Computed values

With DD-r²SCAN, we obtain for Mo_Si in 4H-SiC (at the k site of Si, total magnetic moment 0 μ_B for q = +2 and 1 μ_B for q = +1) a ΔQ in the one-dimensional configuration coordinate diagram (+2/+1) of 0.60 amu^½ Å and a largest atom displacement on changing charge state, +2/+1 of 0.05 Å.
Calculations on Hg_C in C [Fd-3m, No. 227] (net spin moment: 1 μB for charge -1, 0 μB for charge -2) with DFT (r2SCAN) yield a ΔQ in the one-dimensional configuration coordinate diagram (-1/-2) of 0.84 amu^½ Å and a largest atom displacement on changing charge state, -1/-2 of 0.05 Å.
With DD-r²SCAN, we obtain for interstitial H in HfO2 [Pca21] (net spin 0 μB at charge +1 and 1 μB at charge 0) (remark: one charge is never the lowest (negative U)) a ΔQ in the one-dimensional configuration coordinate diagram (+1/0) of 2.73 amu^½ Å and a largest atom displacement on changing charge state, +1/0 of 0.47 Å.
Calculations on Os_Si in alpha-quartz SiO2 (total magnetic moment 0 μB for q = 0 and 1 μB for q = -1, metastable configuration at q = -1) with DD-r²SCAN (remark: the spin is unsure; a lower electronic state was found) yield a ΔQ in the one-dimensional configuration coordinate diagram (0/-1) of 6.13 amu^½ Å and a largest atom displacement on changing charge state, 0/-1 of 0.57 Å.
Calculations on interstitial H next to interstitial O in InGaZnO4 [P2/m] (with its cations ordered, net spin 1 μB at charge 0 and 0 μB at charge -1) with DFT (r2SCAN) (remark: one charge is never the lowest (negative U)) yield a ΔQ in the one-dimensional configuration coordinate diagram (0/-1) of 5.99 amu^½ Å and a largest atom displacement on changing charge state, 0/-1 of 0.49 Å.
Calculations on Ge_N in wurtzite AlN [P63mc, No. 186] (net spin moment: 2 μB for charge +1, 1 μB for charge 0) with hybrid DFT (HSE06) yield a ΔQ in the one-dimensional configuration coordinate diagram (+1/0) of 1.70 amu^½ Å and a largest atom displacement on changing charge state, +1/0 of 0.22 Å.
Calculations on the Pt_Si–Sn_Si complex in diamond cubic Si [Fd-3m, No. 227] (net spin moment: 0 μB for charge 0, 1 μB for charge -1) with DFT (r2SCAN) (remark: the spin is unsure) yield a ΔQ in the one-dimensional configuration coordinate diagram (0/-1) of 1.66 amu^½ Å and a largest atom displacement on changing charge state, 0/-1 of 0.08 Å.
Calculations on Cr_Ga in monoclinic Ga2O3 (Ga sublattice position coordinated by 4 O atoms, mean separation 1.84 Å, total spin magnetization 0 μB (charge state +3), 1 μB (charge state +2)) with HISS yield a ΔQ in the one-dimensional configuration coordinate diagram (+3/+2) of 2.21 amu^½ Å and a largest atom displacement on changing charge state, +3/+2 of 0.16 Å.
With DD-r²SCAN, we obtain for S_O in monoclinic ZrO2 [P21/c, No. 14] (O sublattice position coordinated by 3 Zr atoms, mean separation 2.09 Å, total spin magnetization 1 μB (charge state +1), 0 μB (charge state 0)) (remark: it has rearranged away from the named sites; one charge is never the lowest (negative U)) a ΔQ in the one-dimensional configuration coordinate diagram (+1/0) of 2.80 amu^½ Å and a largest atom displacement on changing charge state, +1/0 of 0.36 Å.
Calculations on Nb_Si in β-Si3N4 (net spin moment: 1 μB for charge 0, 2 μB for charge -1) with DD-r²SCAN yield a ΔQ in the one-dimensional configuration coordinate diagram (0/-1) of 1.89 amu^½ Å and a largest atom displacement on changing charge state, 0/-1 of 0.16 Å.
With DFT (r2SCAN), we obtain for O_i in sapphire (Al2O3) (net spin moment: 2 μB for charge +2, 1 μB for charge +1) (remark: the same atoms are lower as another defect; the spin is unsure; one charge would lose its carrier to a band) a ΔQ in the one-dimensional configuration coordinate diagram (+2/+1) of 1.20 amu^½ Å and a largest atom displacement on changing charge state, +2/+1 of 0.16 Å.
With hybrid DFT (HSE06), we obtain for an N vacancy near the interface of SiO2 on GaN(1-100) (3.4 Å into the GaN from interface 2, at a site bonded to 4 Ga) (remark: one site in one model; this method missed its lab check; includes rebonding) a ΔQ = (Σ m_i ΔR_i²)^½ between charge states +3 and +1 of 8.8 amu^½ Å.
With hybrid DFT (HSE06), we obtain for the B_Ga–V_Ga complex in hexagonal GaN (net spin moment: 2 μB for charge -1, 1 μB for charge -2) a ΔQ in the one-dimensional configuration coordinate diagram (-1/-2) of 1.66 amu^½ Å and a largest atom displacement on changing charge state, -1/-2 of 0.10 Å.
With hybrid DFT (HSE06), we obtain for W_Ga in cubic GaP (net spin moment: 1 μB for charge 0, 0 μB for charge -1) a ΔQ in the one-dimensional configuration coordinate diagram (0/-1) of 0.93 amu^½ Å and a largest atom displacement on changing charge state, 0/-1 of 0.03 Å.
With hybrid DFT (HSE06), we obtain for an O vacancy near the interface of amorphous SiO2 on amorphous InGaZnO4 (3.3 Å into the amorphous InGaZnO4 from interface 1, at a site bonded to 1 Ga + 1 In + 2 Zn) (remark: one site in one model; one charge is only metastable; the glass itself may hold the carrier; includes a wider rearrangement of the stack; not converged with the cell's size; a lower structure may be missing; this method missed its lab check; includes rebonding) a ΔQ = (Σ m_i ΔR_i²)^½ between charge states +2 and 0 of 48.2 amu^½ Å.
Calculations on interstitial H near the interface of amorphous HfO2 on amorphous InGaZnO4 (1.0 Å into the amorphous InGaZnO4 from interface 1, bonded to 1 O at charge +1, bonded to 1 In + 1 Zn at charge -1) with hybrid DFT (HSE06) (remark: one site in one model; one charge is only metastable; the glass itself may hold the carrier; this method missed its lab check; includes rebonding) yield a ΔQ = (Σ m_i ΔR_i²)^½ between charge states +1 and -1 of 13.4 amu^½ Å.